We ran BEEF-vdW on the (101) surface plane of tetragonal ZrCo$_{2}$Ni$_{4}$ in I4/mmm (slab thickness = 3.7 Å) and found that its work function φ is 5.14 eV.
We ran optPBE-vdW on the (0001) surface plane of hexagonal Ir in P6$_{3}$/mmc (slab thickness = 15.5 Å) and found that its work function φ is 5.73 eV. When Ir (fcc (A1), Fm-3m) is measured, the work function is 5.4 eV.
When the (100) surface plane of orthorhombic Ti$_{2}$NbAl$_{3}$ in Cmmm (slab thickness = 9.9 Å) is calculated with MS-PBEl, the work function φ is 3.96 eV.
We ran DFT (r2SCAN) on the (100) surface of Ti6CoCu in I4/mmm (8.4 Å film) and found that its work function φ is 3.93 eV.